Calculated properties

## Ti5TaIn4 (space group P4/mmm)
optPBE-vdW results
DOS within ~0.4 eV of EF: 1.024 states/eV per atom

## AgIn2Ga9 (space group No. 123), neutral Ga vacancy (site 2 of 4), 24-atom cell
HSE06 results
DOS within ~0.4 eV of EF: 0.349 states/eV per atom

## LaB2C (space group R-3m), Sc substituting for La (3-fold site), 1 in 6
r²SCAN+D3(BJ)-ATM+SOC results
DOS within ~0.4 eV of EF: 0.259 states/eV per atom

## Y4TeS3 (space group No. 65)
LDA results
DOS within ~0.4 eV of EF: 0.393 states/eV per atom

## V2HfMoO8 (space group No. 35)
PBEsol results
DOS within ~0.4 eV of EF: 0.463 states/eV per atom
electron spin polarization in an energy window around EF: 31.20 %
isotropic shear modulus μ (Hill approximation): 107.7 GPa
polycrystalline Young's modulus (Hill): 281.5 GPa
maximum site-projected spin moment: 1.014 μB
Hill-averaged Poisson ratio: 0.307

## Hf4NiSn (space group No. 124)
r2SCAN results
DOS within ~0.4 eV of EF: 0.967 states/eV per atom

## CuBi4Te7 (space group No. 164), Ti-for-Bi substitution (site 2 of 2), 1 in 12
r²SCAN+D3(BJ) results
DOS within ~0.4 eV of EF: 0.492 states/eV per atom

## Ta3B4 (space group No. 71), Pb-for-Ta substitution (7-fold site), 1 in 15
HSEsol results
DOS within ~0.4 eV of EF: 0.229 states/eV per atom

## Ti4NiCo (space group No. 123)
PBEsol results
DOS within ~0.4 eV of EF: 0.941 states/eV per atom
electron spin polarization in an energy window around EF: -0.91 %

## LaRu2In2B (space group P4/mmm), Ga substituting for B, 1 in 4
r2SCAN results
DOS within ~0.4 eV of EF: 0.391 states/eV per atom

## Hf2Si (space group I4/mcm)
LDA results
DOS within ~0.4 eV of EF: 0.484 states/eV per atom

## TiFe2Al (space group No. 123)
r²SCAN+rVV10 results
DOS within ~0.4 eV of EF: 0.640 states/eV per atom
electron spin polarization in an energy window around EF: -70.61 %
maximum site-projected spin moment: 0.761 μB

## V2TaNb2C5 (space group No. 12), neutral H interstitial, 30-atom cell
TASK results
DOS within ~0.4 eV of EF: 0.376 states/eV per atom

## NaCl-type scandium monosulfide
vdW-DF2 results
DOS within ~0.4 eV of EF: 0.661 states/eV per atom

## CoAuSn4 (space group No. 123)
LDA results
DOS within ~0.4 eV of EF: 0.485 states/eV per atom

## SnGe (space group No. 115), Sb-for-Sn substitution (site 1 of 2), 1 in 16
HSE06 results
DOS within ~0.4 eV of EF: 0.134 states/eV per atom

## Ag4Zn3 (space group P6/mmm)
vdW-DF-C09 results
DOS within ~0.4 eV of EF: 0.320 states/eV per atom

## Sr2Pt3AuAs4 (space group No. 115), neutral Sr-on-Au antisite, 40-atom cell
optB88-vdW results
DOS within ~0.4 eV of EF: 0.361 states/eV per atom

## Ta2NbNi3Al6 (space group No. 8), neutral Al vacancy (site 1 of 6), 36-atom cell
PBEsol results
DOS within ~0.4 eV of EF: 0.678 states/eV per atom

## RhIn6 (space group P4/mmm), Zn substituting for In (site 1 of 3), 8.33% Zn
r²SCAN+SOC results
DOS within ~0.4 eV of EF: 0.381 states/eV per atom

## 1T-hafnium ditelluride, Zn-for-Hf substitution, 1 in 9
vdW-DF3-opt1 results
DOS within ~0.4 eV of EF: 0.328 states/eV per atom

## CoS (space group P-3m1)
BLYP results
DOS within ~0.4 eV of EF: 0.782 states/eV per atom

## LaPt3Al2 (space group P6/mmm), neutral La vacancy, 36-atom cell
PBEsol results
DOS within ~0.4 eV of EF: 0.375 states/eV per atom

## Fe2Ru3CoAl6 (space group No. 38)
PBEsol results
DOS within ~0.4 eV of EF: 0.810 states/eV per atom
electron spin polarization in an energy window around EF: -44.94 %
maximum site-projected spin moment: 1.632 μB
alloy formation enthalpy from the Cmmm parent compounds Fe5CoAl6 and Ru5CoAl6: 3.878 meV atom⁻¹

## Nb3Se4 (space group P63/m), Rh substituting for Nb, 8.33% Rh
HSE06 results
DOS within ~0.4 eV of EF: 0.246 states/eV per atom

## A15 V3Sn (space group No. 223), Sb-for-Sn substitution, 1 in 8
PBEsol results
DOS within ~0.4 eV of EF: 1.327 states/eV per atom

## NiAs-type IrSn (space group No. 194), Bi-for-Ir substitution, 16.7% Bi
r2SCAN results
DOS within ~0.4 eV of EF: 0.468 states/eV per atom

## MoPt2-type WPt2, Ca-for-Pt substitution, 10% Ca
PBEsol results
DOS within ~0.4 eV of EF: 0.638 states/eV per atom

## Y8BTe4S3 (space group R-3m)
PBEsol results
DOS within ~0.4 eV of EF: 0.326 states/eV per atom

## SrInB2O6 (space group No. 148), neutral B vacancy, 40-atom cell
r2SCAN results
DOS within ~0.4 eV of EF: 0.399 states/eV per atom

## CaLa2Bi9 (space group No. 123), neutral H interstitial, 24-atom cell
HSEsol results
DOS within ~0.4 eV of EF: 0.454 states/eV per atom

## BaAgGa3 (space group I4mm), neutral Ga-on-Ag antisite, 25-atom cell
SCAN+rVV10 results
DOS within ~0.4 eV of EF: 0.399 states/eV per atom